According to r2SCAN-L, Cs2NaO9Ta3 in P-3m1 has an atomic volume of 13.5 Å³/atom.

At the GGA-PBEsol level, Ga2AlP3 in C2221 shows an atomic volume of 20.2 Å³/atom.

According to HSE, HfZr2Ti3Nb3Pd3 in Cmm2 has an atomic volume of 17.8 Å³/atom.

At the MACE-MPA-0 (machine-learned potential) level, AlMo3Nb2 in Cmmm shows an atomic volume of 16.4 Å³/atom.

At the N12 level, LuPdSi in P63/mmc shows an atomic volume of 17.5 Å³/atom.

According to HISS+SOC, AuB4 in R-3m has an atomic volume of 8.5 Å³/atom.

According to PET-MAD-S 1.6 (machine-learned potential), BaBiFMg in P4/nmm (-2% (001) biaxial strain) has an atomic volume of 26.5 Å³/atom.

At the r²SCAN level, Ca5NbO6 in C2/m (+2.4% uniaxial strain along [100]) shows an atomic volume of 13.2 Å³/atom.